DFT results

| Crystal | Symmetry | System | Method | Result |
|---|---|---|---|---|
| TiRb<sub>2</sub>F<sub>5</sub> | Immm | (010) facet, 12.6 Å thick film | DFT-r2SCAN | work function 2.41 eV |
| Ti2In5 | - | (100) film, about 10 Å thick, with Ga for the outermost In | DFT-HSE06 | total magnetic moment per atom 0.31 μB per atom |
| Nb<sub>6</sub>CP<sub>2</sub> | C2/m | - | DFT-HSE06 | DOS near E<sub>F</sub> (about ±0.2 eV) 0.346 states/eV per atom |
| SnCdAsSb | Cc | (010) facet, 17.9 Å thick film | PBEsol+D3(BJ) | calculated minimum direct band gap 0.289 eV |